Zn3AuCa in Cmcm, (110) surface, 20.5 Å film; GGA-PBEsol; vacuum work function: 3.81 eV
quaternary Heusler CoFeCrGe, (110) surface, 6.0 Å film; GGA-PBEsol (remark: doubtful); vacuum work function: 4.74 eV
Rh5Ge2Si in Pbam, (100) surface, 13.4 Å film; GGA-PBEsol; vacuum work function: 4.59 eV
Ni2W in P6/mmm, (10-10) surface, 14.0 Å film; AM05; vacuum work function: 4.49 eV